Computed values

compound; symmetry; functional; lattice constant a [Å]; lattice constant c [Å]; density [g/cm³]; mean distance to the nearest neighbour [Å]; shortest distance between two atoms [Å]
Al2B2P3As; P3m1, trigonal; HSE06; 3.533; 12.09; 3.092; 2.123; 1.982